Relaxed structures from a DFT study of Ru(dmpd)2 adsorbed on Ru(0001) precovered with 7.5 O per nm²

They can include metastable forms and reference structures, such as a clean host or a free molecule. Learned potentials proposed many of the starting structures, and made any amorphous part.

A slab (C14H22O12Ru101), relaxed in rev-vdW-DF2 with the first 50 atoms held:
149
Lattice="13.5531 0 0 -6.7765 11.7373 0 0 0 30" pbc="T T F"
Ru 0 1.565 6
Ru 2.711 1.565 6
Ru 5.421 1.565 6
Ru 8.132 1.565 6
Ru 10.842 1.565 6
Ru -1.355 3.912 6
Ru 1.355 3.912 6
Ru 4.066 3.912 6
Ru 6.777 3.912 6
Ru 9.487 3.912 6
Ru -2.711 6.26 6
Ru 0 6.26 6
Ru 2.711 6.26 6
Ru 5.421 6.26 6
Ru 8.132 6.26 6
Ru -4.066 8.607 6
Ru -1.355 8.607 6
Ru 1.355 8.607 6
Ru 4.066 8.607 6
Ru 6.776 8.607 6
Ru -5.421 10.955 6
Ru -2.711 10.955 6
Ru 0 10.955 6
Ru 2.711 10.955 6
Ru 5.421 10.955 6
Ru 1.355 0.782 8.138
Ru 4.066 0.782 8.138
Ru 6.777 0.782 8.138
Ru 9.487 0.782 8.138
Ru 12.198 0.782 8.138
Ru 0 3.13 8.138
Ru 2.711 3.13 8.138
Ru 5.421 3.13 8.138
Ru 8.132 3.13 8.138
Ru 10.843 3.13 8.138
Ru -1.355 5.477 8.138
Ru 1.355 5.477 8.138
Ru 4.066 5.477 8.138
Ru 6.777 5.477 8.138
Ru 9.487 5.477 8.138
Ru -2.711 7.825 8.138
Ru 0 7.825 8.138
Ru 2.711 7.825 8.138
Ru 5.421 7.825 8.138
Ru 8.132 7.825 8.138
Ru -4.066 10.172 8.138
Ru -1.355 10.172 8.138
Ru 1.355 10.172 8.138
Ru 4.066 10.172 8.138
Ru 6.777 10.172 8.138
Ru 2.711 1.544 10.232
Ru 8.132 1.568 10.238
Ru -1.357 3.928 10.242
Ru 0.016 1.558 10.259
Ru 5.423 1.56 10.284
Ru 10.848 1.561 10.286
Ru 1.347 3.902 10.315
Ru 4.069 3.906 10.261
Ru 6.793 3.909 10.28
Ru 9.492 3.912 10.268
Ru -2.699 6.259 10.325
Ru -0.011 6.272 10.256
Ru 2.712 6.269 10.28
Ru 5.438 6.255 10.284
Ru 8.132 6.261 10.263
Ru -4.072 8.595 10.272
Ru -1.338 8.606 10.267
Ru 1.343 8.6 10.268
Ru 4.073 8.6 10.263
Ru 6.78 8.596 10.28
Ru 2.722 10.948 10.279
Ru 5.424 10.949 10.252
Ru -5.438 10.965 10.323
Ru -2.703 10.96 10.28
Ru -0.005 10.954 10.266
Ru 6.789 0.754 12.331
Ru 9.48 0.782 12.33
Ru 10.827 3.149 12.341
Ru 4.106 0.738 12.366
Ru 1.393 0.764 12.432
Ru 12.185 0.768 12.425
Ru -0.033 3.112 12.422
Ru 8.178 3.091 12.42
Ru 2.727 3.226 12.426
Ru 5.458 3.153 12.369
Ru 4.025 5.421 12.365
Ru 6.749 5.425 12.375
Ru 9.498 5.441 12.374
Ru -1.371 5.471 12.445
Ru -2.695 7.838 12.437
Ru 2.737 7.841 12.419
Ru 5.394 7.781 12.445
Ru -4.076 10.204 12.375
Ru 1.366 10.21 12.357
Ru -1.358 10.282 12.395
Ru 1.45 5.433 12.457
Ru 0.013 7.816 12.481
Ru 8.133 7.815 12.479
Ru 4.048 10.217 12.454
Ru 6.785 10.188 12.466
O 2.824 1.573 13.62
O 8.131 6.103 13.646
O -1.364 8.735 13.637
O 1.393 8.702 13.646
O 0.021 1.556 13.662
O -1.442 3.886 13.67
O 0.042 6.187 13.672
O 4.052 8.581 13.68
O 6.755 8.582 13.67
O -4.033 8.689 13.656
O 5.381 10.998 13.708
O 2.789 4.715 13.826
C 8.078 1.643 14.121
H 8.909 0.896 14.317
H 7.096 1.049 14.33
H 5.542 1.963 14.477
C 5.245 3.041 14.631
C 8.365 2.842 14.938
H 4.179 3.113 14.861
H 10.463 2.23 15.04
H 10.187 3.969 15.262
H 5.366 5.964 15.293
C 6.064 3.95 15.389
C 9.779 2.971 15.474
C 7.46 3.802 15.523
H -2.776 11.116 15.575
H 1.645 10.646 15.874
H 3.158 0.906 15.952
C 5.407 5.14 16.029
Ru 6.556 1.901 16.219
H 7.958 4.546 16.151
H 4.373 4.923 16.326
C 3.763 0.094 16.377
H -0.648 10.682 16.354
H 9.557 0.091 16.601
H 9.777 2.846 16.568
C 1.896 11.203 16.79
H 5.98 5.497 16.896
C -0.583 11.589 16.966
C 4.994 0.618 17.064
H -3.639 11.31 17.121
C 7.519 0.284 17.311
H 4.129 2.544 17.434
H 2.188 10.462 17.553
C 5.006 1.929 17.665
C 7.739 1.521 17.99
H 8.778 1.861 18.019
H 5.381 2.089 18.676
H 7.176 1.798 18.88
